formula & symmetry & system & theory & result & expt. \\
\hline
Li2TcI6 & P-31m, No. 162 & - & r2SCAN+rVV10 & D_calc 5.19 g/cm^3; ΔE vs. competing phases 91 meV/atom; atomisation energy per atom 2.72 eV per atom & - \\
Rb2BaCrSe4 & Fmm2, No. 42 & - & r2SCAN & magnetic moment 0.0 μB per atom & - \\
LaScSe3 & Pnma, No. 62 & gap: HSE06, wavelength: 589, thickness: 500 & r2SCAN+rVV10 with independent particles and HSE06's gap & high-frequency dielectric constant ε_∞ in the independent-particle approximation 7.75 & - \\
Rb2MgTe4 & I-42d & - & r2SCAN+rVV10 & heat of formation -0.9 eV per atom & - \\
TaFe3 & P3m1, No. 156 & - & r2SCAN & magnetic moment 1.7 μB per atom & - \\
CrFeP & Pnma, No. 62 & - & r2SCAN & D_calc 6.71 g/cm^3; ΔE vs. competing phases -130 meV/atom; atomisation energy per atom 4.36 eV per atom & - \\
MgIr2Be2 & I4/mmm, No. 139 & - & r2SCAN & average volume per atom 14 A^3/atom & - \\
NaFeSe2 & I-42d, No. 122 & - & r2SCAN & D_calc 3.71 g/cm^3; atomisation energy per atom 3.47 eV per atom & - \\
Ta6SnGe & Pm-3, No. 200 & treated as non-magnetic & r2SCAN & K_0 196 GPa & - \\
As2SeS2 & P21/c & - & r2SCAN+rVV10 & calculated energy gap 2.0 eV & As2SeS2 (amorphous): optical gap = 1.79 eV (298 K, glass; edge at 15% transmission, 0.178 cm thick (absorption about 8 cm-1), optical transmission) \\
ZrZn2 & P6/mmm, No. 191 & - & r2SCAN & magnetic moment 0.0 μB per atom & ZrZn2 (Fd-3m): saturation moment per atom = 0.04 μB (0 K, sample A) \\
BaFeO3 & R3m & - & r2SCAN & D_calc 6.16 g/cm^3; ΔE vs. competing phases -78 meV/atom; atomisation energy per atom 5.31 eV per atom & BaFeO3 (perovskite type): density = 6.303 g/cm³ (X-ray cell volume) \\